Calculated properties

With r²SCAN, we obtain for AlTi2NbN4 (R3m) a formation energy of -1.62 eV/atom.
With GGA-PBEsol, we obtain for WMg6 (Fm-3m) a formation energy of 0.36 eV/atom.
With WC, we obtain for Pb2SnZnSe4 (P4/mmm) (remark: doubtful: it includes the strain energy of another functional's geometry) a formation energy of -0.39 eV/atom.
With r2SCAN+D3(BJ), we obtain for C4H8N3O4P (P1) a formation energy of -0.72 eV/atom.
With OFR2, we obtain for Nb2Fe7 (Fmmm) (remark: doubtful: it includes the strain energy of another functional's geometry) a formation energy of -0.07 eV/atom.
With rev-vdW-DF2, we obtain for SbGaS3 (R3m) a formation energy of -0.48 eV/atom.
Calculations on RuCoNiAl3 (P-3m1) (P-3m1 order with 0% unlike pairs) with SevenNet-l3i5 (machine-learned potential) yield a formation energy of -0.70 eV/atom.
With HSE06, we obtain for Zr4RhPdP2 (Pm) (remark: doubtful: it includes the strain energy of another functional's geometry) a formation energy of -1.19 eV/atom.
With MACE-MPA-0 (machine-learned potential), we obtain for Ca3In (Cmcm) a formation energy of -0.27 eV/atom.
With RPA@r2SCAN, we obtain for InGeP (P3m1) a formation energy of -0.17 eV/atom.
With r²SCAN, we obtain for ScZr4Tl5 (P4/mmm) (remark: doubtful: it includes the strain energy of another functional's geometry) a formation energy of -0.19 eV/atom.
With r²SCAN, we obtain for AuCuIn2Sn4 (P3m1) a formation energy of 0.03 eV/atom.